{"compound": "InGaZnO4", "space_group": "P2/m", "system": "Sn–Sn defect pair (Sn_In–Sn_In), alloy in an ordered configuration", "method": "PBE0", "binding energy (positive if they attract) (Sn_In(+1) + Sn_In(+1) → Sn_In–Sn_In(+2)) [eV]": -0.44}
{"compound": "Sc5Sb4Te", "space_group": "I4/m", "system": "(100)-oriented surface, outermost layer a half-occupied layer of ScTe, subsurface ScSb", "method": "r2SCAN+rVV10", "outer atoms move out from slab middle (Sc) [Å]": -0.31, "outer atoms move out from slab middle (Te) [Å]": 0.14}
{"compound": "ordered AgGa0.5Al0.5Se2", "space_group": "I-4", "system": "(101)-oriented surface, outermost layer Se, subsurface Al, from the bulk band edges", "method": "HSE06", "ionization energy [eV]": 6.28}
{"compound": "Y2BiO2", "space_group": "I4/mmm", "system": "dilute Co solute", "method": "r2SCAN", "remark": "it replaces Bi; with a chemical potential of -0.93 eV for the replaced atom", "heat of solution from its element [eV]": 2.28}